Calculated properties

Calculations on BiNbLi₂O₆ (R3̄, no. 148) (-3% biaxial strain in the (11-20) plane) with PET-MAD-S 1.6 (machine-learned potential) yield a volume per atom of 10.7 Å³ per atom.